crystal; case; functional; remark; result
(10-14)-oriented MnCl2 surface; reaction Mn* + 2 Cl* + PEt3(g) → Mn vacancy + MnCl2(PEt3)(g) at a top Mn atom (originally bonded to 5 Cl), lateral cell area of 1.58 nm²; HSE06-D3(BJ)//r²SCAN+rVV10; not checked against measurements; overall energy of reaction per atom etched 1.70 eV
a shorted capacitor of polar (Pca21) HfO2 (001) between Ti-ended TiN(111) electrodes; 8 cation planes thick, rock-salt TiN strained to fit the film, abrupt single-domain model, polarization counted from cubic fluorite, with 1 O added for each outermost cation at its top interface; PBEsol on r²SCAN+rVV10 geometries; not checked against measurements; "interface-averaged electron Schottky barrier in the up-polarized state minus that in the down-polarized state -0.40 eV; energy difference between polarization states (up minus down) -0.44 J/m²"